First-principles data

Q: What does rev-vdW-DF2 give for the reaction MoCp(CO)2(NO)* + H* → Mo(CO)2(NO)* + CpH* on Mo(321) precovered with 10.8 H per nm² (1.67 nm² cell) (remark: this method missed its lab check on clean surfaces' barriers; the layer rearranges into a higher form than its reference, and a lower one may exist; only an estimate, as no saddle converged; the clean surface's cell may differ in width; the clean surface's value is doubtful; further bonds break past the saddle)?
A: The difference in gas-referenced transition-state energy between the covered and clean surfaces (covered − clean) is 3.32 eV.

Q: What does PBEsol on HSE06 geometries give for Ta on Hf's site next to interstitial H in HfO2 (Pca21) (charge -3, spin 1/2, about C1 symmetry, nucleus: Hf with 7 O at 2.04 to 2.27 Å, 3.47 Å from the atom with the most spin) (remark: the electron may be partly the host's own)?
A: The Voronoi spin population of the atom is 0.003 electrons.

Q: What does optB88-vdW//rev-vdW-DF2 give for the reaction TaBr5* → TaBr4* + Br* on Al-terminated Al3Ta(110) precovered with 7.2 Br per nm² (1.4 nm² cell) (remark: the same calculation in rev-vdW-DF2 missed its lab check on clean surfaces' barriers; the surface itself rearranges; the layer has a lower arrangement that the search missed; the layer rearranges into a higher form than its reference, and a lower one may exist; may include a further rebuilding of the surface; only an estimate, as no saddle converged)?
A: The forward activation barrier from the adsorbed reactant is 1.03 eV.

Task: estimate the RPBE on rescaled r2SCAN geometries result for TaC (#225) (remark: not checked against measurements).
Answer: area-normalised bulk conductance in the ballistic limit ([011] direction, 300 K) 1.06 ×10¹⁵ S/m²

Task: estimate the r2SCAN with semicore states result for an In atom (bonded to 5 O at 2.08 to 2.25 Å) in indium zinc oxide (amorphous, 1 In per 2 Zn) (defect-free, quenched sample 5) (remark: such values missed their lab check, which had only other elements; a learned potential made the glass).
Answer: C_Q (e²qQ/h) of ¹¹⁵In 281 MHz

Q: What does r2SCAN with a full core hole give for an O atom (of a hydroxyl; neighbours Zn at 2.04 Å (which has 4 O), Zn at 2.05 Å (4 O), Zn at 2.12 Å (4 O); H at 0.979 Å; 0.98 Å from the defect) at interstitial H (charge +1; as a hydroxyl; nearest metals Zn at 2.3 Å, Zn at 2.4 Å, Ga at 2.5 Å, Zn at 2.5 Å and Zn at 2.5 Å) in amorphous Ga-Zn oxide (Ga:Zn = 1:2) (remark: such values missed their lab check; a learned potential made the glass)?
A: The O K-edge absorption onset shift relative to the same atom without the defect is 2.23 eV and the O K-edge XAS spectral centroid relative to that of the same atom in the absence of the defect is 0.72 eV.

Task: estimate the r²SCAN result for a nearest-neighbor Al_Sn–In_Sn pair in rutile SnO2 (in its lowest form at each charge) (remark: the supercell may bias an open shell's anisotropy; not checked against measurements).
Answer: lowest eigenvalue of the elastic dipole tensor in charge state -1, with the Fermi level at the VBM (positive for lattice expansion) -7.4 eV, middle eigenvalue of the elastic dipole tensor, charge state -1, EF at the valence band maximum (positive for lattice expansion) -3.8 eV and elastic dipole tensor, max. principal value (q = -1, EF at VBM, > 0 for expansion) -3.2 eV

Q: What does rev-vdW-DF2 give for an ordered monolayer of the thiol C8H18S (R-SH → RS* + H*, R = octyl, H* on a surface anion) on clean rutile GeO2(110) slab (2.8 molecules per nm², 1 per cell) (remark: sensitive to the slab's thickness)?
A: The tail gauche bond count is 0 per cell, the ⟨N_bonds⟩ (molecule–surface) is 1 per molecule and the bond length between the molecule's anchoring S atom and the substrate Ge is 2.31 Å.

Task: estimate the r2SCAN+rVV10 result for polar orthorhombic (Pca21) HfO2 with Sc on 3.12% of the cation sites and P on 3.12% of the cation sites (stress-free, one quasi-random Hf30ScPO64 cell) (remark: not checked against measurements).
Answer: cell length a 5.238 Å, lattice parameter b 5.017 Å and c lattice parameter 5.051 Å

Q: What does PBEsol give for Ca-substituted polar orthorhombic HfO2 with Ca on 6.25% of cation sites and 3.12% of the O sites vacant to compensate it ((111) film at +2% biaxial strain, one quasi-random Hf30Ca2O62 cell, uniform polarization reversal with the polar and spacer layers swapping roles) (remark: not checked against measurements)?
A: The polarization reversal barrier is 41.8 meV per formula unit, the energy offset of the reversed-polarization state from the starting state, without dopant migration is 29.5 meV per formula unit and the switched charge density along c divided by two (Ps) is 38.6 μC/cm².

Task: estimate the HSE06 on r2SCAN geometries result for an O atom (neighbours Ga at 1.89 Å (which has 5 O), Ga at 1.90 Å (3 O), In at 2.16 Å (6 O), Zn at 2.32 Å (5 O); 3.0 Å from the defect) at an O vacancy with one H 2.3 Å away (charge 0; as H on metal; the missing O was bonded to 1 Ga and 2 Zn; the metals nearest to the vacant site are Ga at 1.7 Å, Zn at 1.8 Å, Zn at 2.2 Å, Zn at 2.6 Å and Ga at 3.2 Å) in amorphous In-Ga-Zn oxide (In:Ga:Zn = 1:3:6) (remark: not checked against measurements; a learned potential made the glass; this form is never the stable one in HSE06).
Answer: ¹⁷O isotropic hfcc -39.7 MHz, smallest-magnitude principal value of the ¹⁷O hyperfine tensor -32.7 MHz, ¹⁷O HFC tensor principal value of intermediate magnitude -32.9 MHz and largest-magnitude principal value of the ¹⁷O hyperfine tensor -53.4 MHz

Task: estimate the ωB97M-V/C-PCM//B3LYP-D4 result for the aqueous cleavage of the Ta-O bond of TaO(OH)2-OTaO(OH)2 (a cluster model of Ta2O5) by HF with H3O⁺ (3 further explicit waters, etchant at 1 mol/L, its parts already together, a path on which the metal first binds the new group) (remark: this method missed its lab check; includes the metal's uptake of water; the metal may hold too few waters; forms with a further bridge, which can be much lower, were left out).
Answer: ΔG of the product complex vs. separated reactants (25 °C) -177.9 kJ mol⁻¹

Q: What does PBEsol + Landauer transport give for Mg substituting for Cu at the Σ5 (310)[001] symmetric tilt grain boundary in θ-CuAl2 (1.1 solute atoms per nm²) (remark: the same calculation in r2SCAN missed its lab check on pure metals' clean boundaries; may include another fault beside the boundary; may not be converged)?
A: The change in specific resistance relative to the clean grain boundary is 0.078 fΩ m², the specific resistance is 0.525 fΩ m², the electron reflection coefficient R (mean) is 33.4 % and the area-normalised Landauer conductance, G/A is 0.6367 ×10¹⁵ S/m².

Task: estimate the r2SCAN on HSE06 geometries result for a nearest-neighbor O_N–v_N pair in cubic BN (charge +1, spin 1/2, about Cs symmetry, nucleus: B with 4 N at 1.54 to 1.57 Å, 2.3 Å from the atom with the most spin, mean of 2 alike) (remark: this charge is never the stable one; in a test radical the isotropic part was over 25% off the all-electron value).
Answer: isotropic ¹¹B hyperfine coupling constant 16.7 MHz and ¹¹B anisotropic hyperfine constant b (A∥ = a + 2b) 0.88 MHz

Task: estimate the RPBE result for a Si dangling-bond trap with three C back-bonds near the nitridated SiO2/4H-SiC interface on the polar faces (0.7 Å into the 4H-SiC from interface 1, the Si face, (0001), of 4H-SiC against nitrided SiO2, total charge 0, reaction: Si• + NH3 → Si-NH2 + H) (remark: one path at one site in one model; the bonds that change differ from those named; not checked against measurements).
Answer: activation energy of the reverse reaction 0.03 eV

Q: What does DD-RSH-CAM give for a Rh_Y center in YAl3N4 (#8) (an ordered alloy)?
A: The spectral width of the emission at T = 300 K (e⁻ capture, initial q = +1) is 0.62 eV.

Task: estimate the HSE06 on r2SCAN geometries result for a Zn atom (bonded to 4 O; 2.89 Å from the defect) at interstitial H (charge +1; as a hydroxyl; nearest metals Ga at 2.3 Å, Ga at 2.4 Å, Zn at 2.5 Å, Zn at 2.9 Å and Ga at 3.1 Å) in amorphous In-Ga-Zn oxide (In:Ga:Zn = 1:3:2) (remark: such values missed their lab check; a learned potential made the glass; includes a lasting rearrangement of the glass).
Answer: electric quadrupole interaction constant C_Q(⁶⁷Zn) 15.0 MHz

Task: estimate the harmonic transition-state theory on optB88-vdW//rev-vdW-DF2 result for detachment of C6H6 from surface-bound W(C6H6), with both C6H6 and W staying adsorbed, on W(110) (remark: the same calculation in rev-vdW-DF2 missed its lab check on barriers; an adsorbate's ring lies on the surface, and has nearly left its metal).
Answer: log10 of the forward rate constant in s⁻¹ at 200 °C 9.0, log10 of the forward rate constant in s⁻¹ at 300 °C 9.7 and log10 of the forward rate constant in s⁻¹ at 400 °C 10.2

Task: estimate the r²SCAN result for an O atom (bonded to 1 In, 1 Ga and 1 Zn; 2.83 Å from the defect) at an O vacancy holding one H (charge -1; as H on metal; the missing O was bonded to 2 Ga and 1 Zn; nearest metals Ga at 1.5 Å, Ga at 1.5 Å, Zn at 2.0 Å, Zn at 3.8 Å and In at 3.8 Å) in amorphous InGaZnO4 (remark: not checked against measurements; a learned potential made the glass; metals trap two of the electrons, and in HSE06 such forms are almost never as stable as charge +1; without the cell's charged background, about 0.2 eV higher per unit of positive charge; with the core hole its sign may differ).
Answer: O 1s BE shift (initial state only) vs. mean O BE of the defect-free film -0.30 eV and initial-state ΔBE(O 1s) vs. the same atom without the defect -0.02 eV

Task: estimate the rev-vdW-DF2 result for SiCl4 on CoSi(100) with mixed Co/Si termination and a Me-amd precoverage of 3.2 per nm² (1.56 nm² cell, Me-amd: N,N'-dimethylacetamidinate) (remark: this method missed its lab check on clean surfaces; the layer has a lower arrangement that the search missed).
Answer: ΔE_ads (negative for stable adsorption) -0.47 eV

Q: What does HSE06-D3(BJ) on r2SCAN+rVV10 geometries give for HfSSe (S-Hf-Se upward) on HfS2, AbC BaC stacked heterobilayer (sites lettered from the bottom, anions in capitals, strained to a common lattice) (remark: not checked against measurements)?
A: The potential step (top vacuum minus bottom vacuum) is -44.0 mV.

Q: What does r2SCAN+rVV10 give for the reaction PH2C(CH3)3(g) → PHC(CH3)3* + H* (dissociative adsorption; PHC(CH3)3 goes to the In atom and H to the As atom) at two bonded surface atoms (bare In and bare As) on clean (110) face of InAs (1.57 nm² cell) (remark: not checked against measurements)?
A: The reactant adsorption energy (negative if bound) is -1.10 eV and the ΔE_rxn from the separated reactants to the product is -0.54 eV.

Task: estimate the r2SCAN+rVV10 on rev-vdW-DF2 geometries result for an ordered monolayer of the alkene C10H20 (C-H* + R-CH=CH2 → C-CH2CH2R*, R = octyl) on diamond(111), with one H on each top C atom (4.56 molecules per nm², 1 per cell) (remark: this kind of calculation missed its lab check; such changes were mostly too negative).
Answer: WF shift vs. uncoated substrate (flat-band vacuum-level step) -0.40 eV

Task: estimate the B3LYP-D4/C-PCM with 12 explicit outer waters result for [ScF3(OH)(H2O)2]⁻(aq) (octahedral, singlet).
Answer: mean bond length ⟨Sc–F⟩ 2.006 Å, mean Sc–O(hydroxido) bond length 2.034 Å, d_avg(Sc–OH₂) 2.268 Å, count of donated hydrogen bonds to outer-sphere water 5 and nHB accepted from outer-shell waters 7

Task: estimate the LAK ΔSCF on r2SCAN geometries result for a metal with a share of the trapped electrons at interstitial H (charge -1; with two electrons trapped on metals) in In2O3 in the amorphous state (remark: not checked against measurements; a learned potential made the glass; most sites may ionize in a larger cell; some sites aren't minima in HSE06; most sites include a lasting rearrangement of the glass; most sites are probably less stable than at charge +1).
Answer: 1-standard-deviation spread of the In 3d XPS chemical shift over the 63 sites at which that atom is indium 0.23 eV

Task: estimate the HSE06 on r2SCAN geometries result for an O atom (neighbours Ga at 1.91 Å (which has 4 O), Ga at 1.95 Å (4 O), In at 2.15 Å (5 O); 1.7 Å from the defect) at an O vacancy (charge +2; the missing O was bonded to 1 In and 2 Ga; nearest metals Ga at 1.8 Å, In at 2.1 Å, Ga at 2.6 Å, Ga at 3.2 Å and In at 3.3 Å) in indium gallium oxide (amorphous, 1 In per 2 Ga) (remark: such values missed their lab check; a learned potential made the glass; includes a lasting rearrangement of the glass).
Answer: ¹⁷O quadrupole coupling constant (C_Q) 6.31 MHz and electric-field-gradient (EFG) asymmetry η 0.56

Q: What does r2SCAN+rVV10//rev-vdW-DF2 give for the reaction Ru(hfac)2(CO)2* + O* → Ru(hfac)2(CO)* + CO2* on Ru(0001) (hfac: hexafluoroacetylacetonate) (remark: the same calculation in rev-vdW-DF2 missed its lab check; a lower path, on which other bonds change too, may exist)?
A: The ETS − EIS, with the reactants adsorbed separately as the initial state is 2.24 eV.

Q: What does PBEsol give for anatase TiO2 with 1 Er for Ti and 1 F for O in 16 formula units (lowest arrangement found, stress-free, space group Pm, the ideal anatase cell's axes a ≤ b) (remark: the same calculation in PBEsol on the r2SCAN+rVV10 structure missed its lab check)?
A: The electronic contribution to the permittivity along a is 6.30, the ε∞ (E ∥ b) is 6.48 and the ε∞ (E ∥ c) is 5.93.

Q: What does PBE0-D3(BJ)//ωB97X-D3(BJ) give for the vapor-phase conversion of Si(CH3)3(OCH3) and Al(CH3)3 into Si(CH3)4 and Al(CH3O)(CH3)2 by exchange of ligands (remark: not checked against measurements)?
A: The enthalpy of reaction at 298 K is -38.3 kJ mol⁻¹.

Task: estimate the HSE06 result for Sn on La's site in hexagonal La2O3 (P-3m1) (net spin 0 μB at charge +1 and 1 μB at charge 0, in a metastable form at charge +1) (remark: one charge is never the lowest (negative U); the host also self-traps holes; such barriers missed their lab check, and real ones can be far lower).
Answer: ΔEb for hole capture, q = 0 (classical, from potential energy curves along the configuration coordinate) 0.65 eV and Marcus activation energy for hole capture by the defect in charge state 0 0.38 eV

Q: What does ωB97M-V//ωB97X-D3(BJ) give for the gas-phase dissociation S(NHMe)(NEtMe) → S(NEtMe) + NHMe (remark: not checked against measurements)?
A: The bond dissociation energy at 0 K is 2.26 eV.

Q: What does HSE06 give for a nearest-neighbor Y_Zr–v_O pair in monoclinic ZrO2 (charge 0, spin 1/2, on the O site with 3 Zr at a mean 2.09 Å, about C1 symmetry, nucleus: Zr with 7 O at 2.06 to 2.27 Å, 3.4 Å from the atom with the most spin) (remark: hardly checked against measurements for such a metal; much of the isotropic part may be the PAW potential's error; the isotropic part is numerically unsure by about 3 MHz; the orbital term is left out, and may be large; the isotropic part lacks core polarization)?
A: The ⁹¹Zr principal hyperfine coupling constant of smallest magnitude is -7.53 MHz, the ⁹¹Zr hyperfine interaction tensor eigenvalue of second-largest magnitude is -8.26 MHz and the zirconium-91 principal hyperfine coupling (largest in magnitude) is -9.18 MHz.